Formula; Space group; System; Theory; Result
In2B2P3As; Pmm2, orthorhombic; +0.75% biaxial strain parallel to (100); GGA-PBEsol; "d_max from In to its first coordination shell 2.574 Å; relative change in the (100) interplanar spacing -0.704 %"
In3Se2S; Cm, monoclinic; -3% biaxial strain parallel to (001); PBE+D3(BJ); "d_max from In to its first coordination shell 2.789 Å; relative change in the (001) interplanar spacing 2.184 %"
InGaAl4N6; Cm, monoclinic; +1.6% biaxial strain parallel to (100); GGA-PBEsol; "d_max from In to its first coordination shell 2.136 Å; relative change in the (100) interplanar spacing -1.239 %"
In2GaAlSb4; Pmm2, orthorhombic; +1% biaxial strain parallel to (001); GGA-PBEsol; "d_max from In to its first coordination shell 2.812 Å; relative change in the (001) interplanar spacing -0.999 %"